Simulation summary

| compound | space group | theory | result |
|---|---|---|---|
| MgSc2Cd | P4/mmm | HSE06 hybrid DFT | single-crystal elastic constant C13 58.73 GPa; single-crystal elastic constant C33 72.47 GPa; single-crystal elastic constant C44 68.75 GPa; Hill-averaged Poisson ratio 0.289; v_L (polycrystal) 4.897 km/s; polycrystalline shear wave velocity 2.666 km/s |
| ordered Cs₀.₈K₀.₂H | R-3m | DFT (PBEsol) | single-crystal elastic constant C13 6.71 GPa; single-crystal elastic constant C33 19.26 GPa; single-crystal elastic constant C44 10.21 GPa; Hill-averaged Poisson ratio 0.210; v_L (polycrystal) 2.508 km/s; polycrystalline shear wave velocity 1.520 km/s |
| LiAl2NbO6 | R3 | r2SCAN meta-GGA | single-crystal elastic constant C13 79.05 GPa; single-crystal elastic constant C33 290.1 GPa; single-crystal elastic constant C44 78.41 GPa; Hill-averaged Poisson ratio 0.279; v_L (polycrystal) 8.181 km/s; polycrystalline shear wave velocity 4.532 km/s |
| BaFPt | R-3m | DFT (PBEsol) | single-crystal elastic constant C13 36.99 GPa; single-crystal elastic constant C33 113.6 GPa; single-crystal elastic constant C44 21.62 GPa; Hill-averaged Poisson ratio 0.336; v_L (polycrystal) 3.683 km/s; polycrystalline shear wave velocity 1.831 km/s |
| ZrTiBSe | R3m | DFT (PBEsol) | single-crystal elastic constant C13 85.75 GPa; single-crystal elastic constant C33 287.6 GPa; single-crystal elastic constant C44 125.1 GPa; Drude plasma energy ħω_p averaged over directions 3.476 eV; ω_p (basal plane) 3.914 eV; Drude plasma frequency for light polarized along c 2.368 eV |
| InMgNi | I4mm | DFT (PBEsol) | single-crystal elastic constant C13 69.83 GPa; single-crystal elastic constant C33 75.05 GPa; single-crystal elastic constant C44 67.77 GPa; Drude plasma energy ħω_p averaged over directions 5.444 eV; ω_p (basal plane) 5.902 eV; Drude plasma frequency for light polarized along c 4.387 eV |
| KP₂RbZn₂ | P-3m1 | DFT (PBEsol) | single-crystal elastic constant C13 11.11 GPa; single-crystal elastic constant C33 54.82 GPa; single-crystal elastic constant C44 17.92 GPa; Hill-averaged Poisson ratio 0.216; v_L (polycrystal) 4.704 km/s; polycrystalline shear wave velocity 2.831 km/s |
| CsLi₂RbSe₂ | P4mm | DFT (PBEsol) | single-crystal elastic constant C13 14.05 GPa; single-crystal elastic constant C33 28.69 GPa; single-crystal elastic constant C44 9.77 GPa; Hill-averaged Poisson ratio 0.248; v_L (polycrystal) 3.092 km/s; polycrystalline shear wave velocity 1.790 km/s |
| CaCsSb | P4/nmm | DFT (PBEsol) | single-crystal elastic constant C13 12.74 GPa; single-crystal elastic constant C33 28.59 GPa; single-crystal elastic constant C44 6.09 GPa; Hill-averaged Poisson ratio 0.281; v_L (polycrystal) 2.839 km/s; polycrystalline shear wave velocity 1.567 km/s |
| Ba₃Cu₂O₅S₂Sc₂ | I4/mmm | DFT (PBEsol) | single-crystal elastic constant C13 64.64 GPa; single-crystal elastic constant C33 106.4 GPa; single-crystal elastic constant C44 54.41 GPa; Hill-averaged Poisson ratio 0.279; v_L (polycrystal) 5.332 km/s; polycrystalline shear wave velocity 2.951 km/s |
| V2Se3Te | P-6m2 | r2SCAN+D3(BJ) | single-crystal elastic constant C13 13.16 GPa; single-crystal elastic constant C33 43.83 GPa; single-crystal elastic constant C44 11.66 GPa; maximum atom-resolved spin moment 1.174 μB; Hill-averaged Poisson ratio 0.276 |
| Hf2AlN | R-3m | DFT (PBEsol) | single-crystal elastic constant C13 100.4 GPa; single-crystal elastic constant C33 258.4 GPa; single-crystal elastic constant C44 89.97 GPa; Drude plasma energy ħω_p averaged over directions 4.305 eV; ω_p (basal plane) 4.326 eV; Drude plasma frequency for light polarized along c 4.262 eV |